Calculated properties

Within binary-encounter-Bethe (BEB) theory on Hartree-Fock orbitals with an ωB97M-V threshold, gaseous Ru(CO)4(py) (name: tetracarbonyl(pyridine)ruthenium) (remark: not checked against measurements) is found to have a Maxwellian electron-impact ionization rate coefficient at T_e = 2 eV of 9.9e-16 m³/s, a Maxwellian electron-impact ionization rate coefficient at T_e = 3 eV of 5.9e-15 m³/s, a Maxwellian electron-impact ionization rate coefficient at T_e = 5 eV of 3.3e-14 m³/s and a Maxwellian electron-impact ionization rate coefficient at T_e = 10 eV of 1.7e-13 m³/s. Within PBEsol, S migration by the interstitial mechanism in α-quartz GeO2 (P3121) (path: the lowest for long-range travel, charge +2) (remark: not checked against measurements) is found to have an activation energy for migration of 1.00 eV. the splitting of adsorbed H2 into 2 adsorbed hydrogen atoms on the molybdenum (110) surface carrying 3.6 PF3 species per square nanometer (A = 1.12 nm²) was studied in rev-vdW-DF2 (remark: this method missed its lab check on clean surfaces' barriers; any barrier to entering the layer is left out), where its E_TS relative to the gas-phase reactant equals -0.36 eV. Sc on Sn's site in rutile SnO2 (P42/mnm) (charge +1, spin 1, about C2v symmetry, nucleus: Sc with 6 O at 2.01 to 2.27 Å, part of the defect, 2.27 Å from the atom with the most spin) was studied in HSE06 (remark: not checked against measurements), where its nuclear quadrupole coupling constant of ⁴⁵Sc equals -29.2 MHz and its quadrupolar asymmetry parameter η_Q equals 0.06. ML WS2 atop polar ML α-In2Se3 (√7×√7 on 2×2 cells, rotated by 19°, the polar layer strained to fit, the polar layer's dipole away from WS2, which lies on its sixfold side) was studied in HSE06 on r²SCAN+rVV10 geometries (remark: not checked against measurements), where its valence band edge E_v of WS2 referenced to the vacuum level beneath the polar layer equals -4.962 eV, its conduction band discontinuity, E_c(WS2) − E_c(polar layer) equals 1.780 eV and its vacuum-aligned CBM of WS2 (vacuum reference below the polar layer) equals -2.643 eV. the aqueous cleavage of the Ge-H bond of Ge(GeH3)(SiH3)2-H (a cluster model of SiGe) by HF (3 further explicit waters, etchant at 1 mol/L, direct path with no adduct) was studied in B3LYP-D4/C-PCM (remark: this method missed its lab check; ωB97M-V's barriers for Ge and SiGe are far above those from measured etch rates), where its ΔG(lower → upper point) at T = 25 °C using the barrier-determining pair from ωB97M-V equals 147.0 kJ/mol. Within rev-vdW-DF2//r²SCAN+rVV10, the etch step CH3F(g) → CH3 (on 3 Ta) + F (on 3 Ta) (CH3F breaking its C-F bond) on clean Ta(110) (cell area 1.23 nm²) (remark: not checked against measurements) is found to have a ΔE‡ relative to the adsorbed state of 0.45 eV, a transition state energy with respect to the separated reactants of 0.14 eV, an E_a,rev of 3.44 eV and an overall activation energy, taken as the largest climb from any state to a later one of 0.45 eV. Erbium incorporated on the beryllium sublattice (ErBe) in wurtzite BeO was studied in DD-RSH-CAM (remark: this method missed its lab check), where its lowest value of q among the stable charge states equals -5 e. Within HSE06 on r²SCAN geometries, an O atom (neighbours Zn at 1.93 Å (which has 3 O), Zn at 2.04 Å (4 O), Zn at 2.06 Å (5 O), In at 2.09 Å (5 O); 2.81 Å from the defect) at an O vacancy with one H 2.3 Å away (charge 0; as H on metal; the missing O was bonded to 1 In and 3 Zn; the metals nearest to the vacant site are Zn at 1.7 Å, Zn at 1.8 Å, Zn at 1.8 Å, In at 2.3 Å and Ga at 3.6 Å) in amorphous mixed oxide of indium, gallium and zinc in the atomic proportions 1:1:4 (remark: a learned potential made the glass; it may ionize in a larger cell; this form is never the stable one in HSE06) is found to have a s-orbital spin population in the atom's PAW sphere of 0.005 electrons and a p contribution to the atom's net spin in its projector augmented-wave (PAW) sphere of 0.052 electrons. Within r2SCAN, interstitial Li at the P core of the perfect 60° dislocation in InP (F-43m) (Burgers vector 1/2⟨110⟩, line along ⟨110⟩, glide plane (111), core structure: glide set, with a 5/7 ring and a single period, one defect per 16.7 Å of line) (remark: this method missed its lab check in Si; includes the potential of a charged line, which depends on the cell) is found to have a defect–dislocation binding energy at E_F = E_V + 0.53 eV, positive for attraction of 0.53 eV and a defect–dislocation binding energy at E_F = E_V + 0.89 eV, positive for attraction of 0.53 eV. Within r²SCAN ΔSCF on r²SCAN+rVV10 geometries, an O atom (bonded to C, and to Zn of the surface; O-C 1.30 Å, O-surface Zn 2.07 Å) of intact adsorbed Mo(CO)6 on hydroxyl-terminated wurtzite ZnO(0001) with bridging OH at a surface density of 5.6 nm⁻² (adsorbate coverage of 0.92 per nm²) (remark: its lab check passed, but had no case like this; the slab has an unscreened polarization field; a bond of the surface opens) is found to have an O 1s final-state shift vs. the substrate line of 0.50 eV. A pair made of calcium incorporated on the aluminum sublattice and carbon incorporated on the nitrogen sublattice (CaAl–CN) in 2H-AlN (+1 charge state, S = 1/2, symmetry close to Cs) was studied in PBEsol on HSE06 geometries (remark: this charge is never the stable one), where its summed spin population Σρ(Al) equals 0.02 electrons, its summed spin population Σρ(C) equals 0.00 electrons, its summed spin population Σρ(Ca) equals 0.05 electrons and its summed spin population Σρ(N) equals 0.94 electrons.